DFT results

1. orthorhombic (oIII, Pca2_1) Hf0.25Zr0.75O2 with 6.25% of its oxygen sites left vacant without charge compensation, no applied stress, one SQS realization with cell contents Zr24Hf8O60: r2SCAN (remark: not checked against measurements) unit-cell parameter a 5.267 angstrom, b 5.064 angstrom, cell length c 5.061 angstrom
2. wurtzite GaN alloyed with Be and Sn at 12.5% and 12.5% of the cation sites, respectively, no applied stress, one SQS realization with cell contents Ga36Be6Sn6N48: HSE06 (remark: not checked against measurements) unit-cell parameter a 3.184 angstrom, cell length c 5.159 angstrom
3. wurtzite Ga0.75Sc0.25N with compensating vacancies on 4.17% of the cation sites and compensating vacancies on 4.17% of the N sites, stress-free, one quasi-random Ga34Sc12N46 cell: r2SCAN unit-cell parameter a 3.249 angstrom, cell length c 5.232 angstrom
4. wurtzite Al0.67Sc0.33N with Zn on 6.25% of the cation sites and compensating vacancies on 2.08% of the N sites, no applied stress, one SQS realization with cell contents Al29Sc16Zn3N47: r2SCAN+rVV10 (remark: not checked against measurements) unit-cell parameter a 3.275 angstrom, cell length c 5.006 angstrom